DFT results

GGA-PBEsol run on W8NbMo [P-1], -1.5% biaxial strain in the (001) plane finished: energy relative to the unstrained cell = 12.09 meV/atom, mean in-plane stress, positive in tension = -8.493 GPa